DFT results

2H-VS2 (P63/mmc); r2SCAN; reflectance at 58.4 nm by TDDFT 23.7 %; reflectance at 30.4 nm by TDDFT 0.12 %; depth of absorption at 58.4 nm by TDDFT 11.1 nm; depth of absorption at 30.4 nm by TDDFT 119.2 nm
Ca₂Re₈BeB₇ (Cm); r2SCAN, with independent particles; film's extinction coefficient k at 193 nm 2.02; film's refractive index n at 193 nm 1.88; thickness for an optical density of 3 at 193 nm 53 nm
Zr4O5N2 (Fmm2); r2SCAN; formation energy -3.1 eV per atom
half-Heusler TiCoAs (F-43m), temperature: 300, bands: hse06, carriers: holes, doping: 19; phonons at Γ and the response to a field (r2SCAN); static permittivity, as AMSET was given it 28.1; polar phonon's effective energy 44 meV
Ga₂GeO₅ (Pnma), temperature: 300; Boltzmann equation in the hybrid HSE06; mean width of the phonons, as a share of their frequency, in HSE06 at 300 K 8.1 %
GeSiTe₂ (R3m); r2SCAN; volume 27 Å³ per atom
WTeSe (P63mc); r2SCAN+rVV10; net magnetic moment 0.0 μB per atom
InTe₃ (Im-3m); r2SCAN+rVV10; bulk modulus 51 GPa
NaBa₆In₂O₆ (I4/mmm); r2SCAN; volume 23 Å³ per atom
NiMo(BO₃)₂ (R-3), temperature: 300; r2SCAN+U (remark: without scattering by spins); lattice thermal conductivity in its best direction at 300 K by the Boltzmann equation in r2SCAN+U 18.98 W/(m K); mean lattice thermal conductivity with one isotope of each element at 300 K by the Boltzmann equation in r2SCAN+U 18.44 W/(m K); lattice thermal conductivity along a at 300 K by the Boltzmann equation in r2SCAN+U 18.98 W/(m K); lattice thermal conductivity along b at 300 K by the Boltzmann equation in r2SCAN+U 18.98 W/(m K); lattice thermal conductivity along c at 300 K by the Boltzmann equation in r2SCAN+U 15.18 W/(m K)
AgAlTe₂ (P-4m2); r2SCAN+rVV10; theoretical least direct gap 1.08 eV [measured: AgAlTe2 (chalcopyrite, I-42d): band gap = 2.2 eV]
Li₄Al₃NbO₈ (P3m1); r2SCAN; formation energy -2.8 eV per atom
Li2CN2 (I4/mmm); r2SCAN; shear modulus 16 GPa; Young's modulus 42 GPa
half-Heusler ScPtSb; r2SCAN's bands fitted to HSE06's (with spin-orbit coupling); band gap of the bands used, in HSE06 with spin-orbit coupling 0.79 eV
Hg₂SnP₂Se (I-4m2), temperature: 300; Boltzmann equation in PET-MAD, on a structure that the potential relaxed and DFT didn't; mean lattice thermal conductivity at 300 K by the Boltzmann equation in a learned potential 2.30 W/(m K); lattice thermal conductivity in its best direction at 300 K by the Boltzmann equation in a learned potential 2.79 W/(m K); lattice thermal conductivity in its worst direction at 300 K by the Boltzmann equation in a learned potential 1.32 W/(m K); ratio of the best direction's lattice thermal conductivity to the worst's at 300 K by the Boltzmann equation in a learned potential 2.11; mean lattice thermal conductivity with one isotope of each element at 300 K by the Boltzmann equation in a learned potential 2.34 W/(m K); mean width of the phonons, as a share of their frequency, at 300 K by the Boltzmann equation in a learned potential 2.81 %
Ga₃Ge₂As₃H₄Cl₄ (P3m1); r2SCAN with independent particles and HSE06's gap, at long wavelengths; long-wave birefringence by independent particles 0.465; long-wave refractive index by independent particles 2.38